When a P atom occupying a Se lattice site in Zn2Hg2SeTe3 (R3m) (1 out of 4) is calculated with r2SCAN, the lattice parameter along the a axis is 4.356 Å, the unit-cell parameter c is 43.79 Å, the ⟨d_NN⟩ (dopant site, 4-fold coordination) is 2.364 Å and the relative change in mean atomic volume is -1.438 %. When the WTa2N3(11-20) surface (P-6m2) (film thickness 5.8 Å) is calculated with HSE06 (remark: doubtful: it includes the strain energy of another functional's geometry), the specific surface energy is 2.8 J m-2. When a Zn atom occupying an Ag lattice site in GaCo2AgF8 (Cmmm) (1 out of 4) is calculated with vdW-DF2 (remark: not the ground state), the net μ_spin per cell is 23 μB and the maximum local spin moment is 2.601 μB. We ran SOGGA on Ni7PtCu (Fmm2) and found that its magnetization M is 0.5 Bohr magnetons per atom. When the (110) surface of BaCaCdAs2 (Cmc21) (8.6 Å film) is calculated with r2SCAN, the VBM depth below vacuum is 3.2 eV. When the (010) surface of Be2ZnSe3 (Cc) (16.9 Å film) is calculated with LDA, the electron affinity χ is 3.4 eV. When Ga11AlCr2Ti2 (Fmm2) is calculated with MACE-MPA-0 (machine-learned potential), the formation energy from the elements is -0.2 eV per atom. When a neutral Ti vacancy defect in TiBaN2 (P4/nmm) (32-atom supercell) is calculated with r2SCAN (remark: doubtful), the calculated width of the largest electronic gap close to E_F is 0.889 eV. When a Fe atom occupying a Pt lattice site in PtZrS3Te (P3m1) (1 out of 4) is calculated with mTASK, the net μ_spin per cell is 4 μB and the maximum local spin moment is 3.702 μB. We ran HSE06 on a Se atom occupying a Cl lattice site in a sheet of ZnCaAsCl (1 out of 8) (remark: doubtful: it includes the strain energy of another functional's geometry) and found that its energy of substitution is 2.6 eV. We ran LDA on Sr6N2BiSb (Fm-3m) (remark: doubtful: the gap is so narrow that the bands may be inverted) and found that its directional harmonic mean hole mass ⟨1/m_h*⟩⁻¹ is 0.141 m0. When the MoLaO4(010) surface (C2/c) (film thickness 5.7 Å) is calculated with r2SCAN, the calculated electronic band gap is 0.7 eV. We ran r2SCAN on Cd3Zn3SeTe5 (P3m1) and found that its lattice parameter along the a axis is 4.413 Å and its unit-cell parameter c is 21.96 Å. We ran PBEsol on neutral Sc on the Zr site in ZnZrSc2 (P4/mmm) (vs. pure elements, 32 atoms/cell) and found that its formation energy E_f is 0.1 eV. When the MoHfN2(010) surface (Pnma) (film thickness 6.0 Å) is calculated with PET-OMAD-S (machine-learned potential), the specific surface energy is 2.3 J m-2. When a neutral Ba vacancy in BaRhCu2 (R3m) (32-atom cell, from the pure elements) is calculated with HSE06 (remark: doubtful: it includes the strain energy of another functional's geometry), the formation energy E_f is 2.8 eV.